DFT results

Task: estimate the HISS result for a F-on-O substitution in α-quartz SiO$_2$ [P3$_2$21, #154] (spin state with total moment 0 μB for defect charge +1 and 1 μB for defect charge 0) (remark: one charge is never the lowest (negative U); one vibration describes it poorly; such values missed their lab check).
Answer: S (q = +1, from the q = 0 geometry) 56, effective vibrational energy ħΩ of the charge +1 state along the +1/0 configuration coordinate 58 meV, effective vibrational energy ħΩ of the charge 0 state along the +1/0 configuration coordinate 43 meV and emission FWHM at 0 K for hole capture in charge state 0 0.68 eV

Task: estimate the hybrid DFT (HSE06) result for a N-on-O substitution adjacent to the H interstitial in monoclinic HfO$_2$ (O sublattice position coordinated by 3 Hf atoms, mean separation 2.08 Å, total spin magnetization 0 μB (charge state +2), 1 μB (charge state +1)) (remark: a lower electronic state was found; one charge is never the lowest (negative U); one vibration describes it poorly; such values missed their lab check).
Answer: S (q = +2, from the q = +1 geometry) 37, effective vibrational energy ħΩ of the charge +2 state along the +2/+1 configuration coordinate 79 meV, S (q = +1, from the q = +2 geometry) 100 and effective vibrational energy ħΩ of the charge +1 state along the +2/+1 configuration coordinate 32 meV

Task: estimate the DFT (r2SCAN) result for interstitial N in beta-Si3N4 [P63/m] (net spin 1 μB at charge -2 and 0 μB at charge -3, in a metastable form at charge -3) (remark: one charge is never the lowest (negative U); one vibration describes it poorly; such values missed their lab check).
Answer: S (q = -2, from the q = -3 geometry) 33, effective vibrational energy ħΩ of the charge -2 state along the -2/-3 configuration coordinate 39 meV, S (q = -3, from the q = -2 geometry) 32 and effective vibrational energy ħΩ of the charge -3 state along the -2/-3 configuration coordinate 62 meV